DFT results

| Compound | Symmetry | Theory | D_calc [g/cc] | Energy above the convex hull of competing phases [meV per atom] | Crystal binding energy relative to isolated atoms [eV atom⁻¹] |
|---|---|---|---|---|---|
| PdHf2O5 | P21/c, no. 14 | r²SCAN | 9.62 | 85 | 6.79 |